{"compound": "rock-salt YAs", "method": "DFT-r2SCAN", "shear modulus [GPa]": 58, "Young's modulus [GPa]": 140}
{"compound": "Co2Ga", "space_group": "P6_3/mmc", "method": "DFT-PBE", "largest atomic moment [μB]": 1.41, "magnetisation [T]": 0.67, "size of the spin polarisation at Fermi level [%]": 76, "lead of parallel spins over the best other order [meV per magnetic atom]": 12}